Computed values

monoclinic Hg3 S4 Te4 Zn5 (Pm), neutral vacancy on the tellurium sublattice (site 1 of 4), 32-atom host supercell / DFT-r2SCAN / mean outward shift of the defect site's first shell of neighbours: -0.324 Å / largest shift of a host atom: 2.347 Å
PtPd6Cu (Fm-3m), neutral Pd vacancy, 32-atom cell / DFT-r2SCAN / mean outward shift of the defect site's first shell of neighbours: -0.052 Å / largest shift of a host atom: 0.077 Å